First-principles data

We ran ωB97M-V//r2SCAN+rVV10 on the reaction O-H* + HfCl4 → O-HfCl3* + HCl at a full inhibitor layer of isopropanol (bound by iPrOH + OH* → C3H7O* + H2O; 5.0 per nm²) on amorphous HfO2 with 6.7 OH per nm² (1.19 nm² cell) (remark: not checked against measurements; from a constrained structure, not a true saddle; one patch of a glass that a learned potential made) and found that its saddle-point energy relative to the isolated reactants is 1.76 eV, its activation barrier from the adsorbed state is 2.28 eV and its ETS(inhibited) − ETS(uninhibited), each at its best site is 3.36 eV.
When the reaction [C4H9S]* + Co(CO)3(NO) → [C4H9S]Co(CO)2(NO)* + CO at a full inhibitor layer of butanethiol (bound by BuSH → C4H9S* + ½ H2; 6.1 per nm²), less one molecule per cell, on bare Cu(111) (1.48 nm² cell) is calculated with rev-vdW-DF2//r2SCAN+rVV10 (remark: not checked against measurements; the top may be a constrained point on the way into the layer), the saddle-point energy relative to the isolated reactants is 1.06 eV and the activation barrier from the adsorbed state is 1.47 eV.
When the reaction Ru(tmm)(CO)3 → C7H5O3Ru* + H* (by C-H scission; Ru(tmm)(CO)3 = tricarbonyl(trimethylenemethane)ruthenium) at a full inhibitor layer of butanoic acid (bound by nPrCOOH → C4H7O2* + ½ H2; 6.3 per nm²) on bare Ru(0001) (1.57 nm² cell) is calculated with r2SCAN+rVV10 (remark: not checked against measurements; from a constrained structure, not a true saddle; the inhibitors move aside, over an unknown barrier), the saddle-point energy relative to the isolated reactants is 6.89 eV, the activation barrier from the adsorbed state is 7.24 eV and the ETS(inhibited) − ETS(uninhibited), each at its best site is 10.52 eV.
We ran r2SCAN+rVV10 on the reaction Ru(cymene)(chd) → Ru(cymene)* + chd* (Ru(cymene)(chd) = (1,3-cyclohexadiene)(p-cymene)ruthenium) at a full inhibitor layer of acetylacetone (enol) (bound by Hacac → C5H7O2* + ½ H2; 3.4 per nm²), less one molecule per cell, on bare TiN(100) (1.78 nm² cell) (remark: not checked against measurements; from a constrained structure, not a true saddle) and found that its saddle-point energy relative to the isolated reactants is 4.24 eV.
When the reaction [C6H5N]H* + Mo(NtBu)2(NMe2)2 → [C6H5N]Mo(NtBu)2(NMe2)* + HNMe2 (Mo(NtBu)2(NMe2)2 = bis(tert-butylimido)bis(dimethylamido)molybdenum) at a full inhibitor layer of aniline (bound by aniline → C6H6N* + ½ H2; 2.7 per nm²) on clean tungsten (110) surface (1.48 nm² cell) is calculated with r2SCAN+rVV10 (remark: not checked against measurements; from a constrained structure, not a true saddle), the saddle-point energy relative to the isolated reactants is 0.25 eV and the activation barrier from the adsorbed state is 1.33 eV.